Simulation summary

Task: estimate the SevenNet-l3i5 (machine-learned potential) result for Ti2Ni3 (space group C2/m).
Answer: lowest zone-centre optic mode frequency (negative when imaginary) 134.0 1/cm